Calculated properties

| Crystal | Symmetry | System | Theory | Remark | Midgap formation energy [eV] |
|---|---|---|---|---|---|
| delafossite CuRhO2 | R-3m | F on O's site, in the growth that favours it most | r2SCAN with HSE06 band edges | further charges may be stable | 1.78 |
| M'-LuTaO4 | P2/c | Lu on Ta's site, in the growth that favours it most | r2SCAN with HSE06 band edges | further charges may be stable | 0.54 |